Simulation summary

Task: estimate the r²SCAN on HSE06 geometries result for an In–F defect pair (In_Ga–F_N) in wurtzite GaN [P6_3mc, hexagonal] (charge +1, spin 1/2, about Cs symmetry, nucleus: N with 3 Ga at 1.92 to 1.93 Å and 1 In at 2.12 Å, 2.12 Å from the atom with the most spin, mean of 2 alike) (remark: this charge is never the stable one).
Answer: ¹⁴N quadrupole coupling constant e²qQ/h -0.26 MHz and Voronoi atomic spin population ρ 0.061 electrons

Q: What does r²SCAN on HSE06 geometries give for Li on Al's site next to Zn on Al's site in wurtzite AlN [P63mc] (charge -1, spin 1, about Cs symmetry, nucleus: N with 3 Al at 1.83 to 1.85 Å and 1 Li at 1.93 Å, 3.41 Å from the atom with the most spin, mean of 2 alike)?
A: The ¹⁴N quadrupole coupling constant e²qQ/h is -0.50 MHz and the Voronoi atomic spin population ρ is 0.070 electrons.

Task: estimate the r²SCAN on HSE06 geometries result for a H–Mg defect pair (H_i–Mg_B) in h-BN (at the measured lattice, charge -1, spin 1/2, about Cs symmetry, nucleus: N with 3 B at 1.45 to 1.51 Å and 1 Mg at 2.25 Å, 1.51 Å from the atom with the most spin) (remark: this charge is never the stable one; the sign means little, as η is near 1).
Answer: ¹⁴N quadrupole coupling constant e²qQ/h -0.55 MHz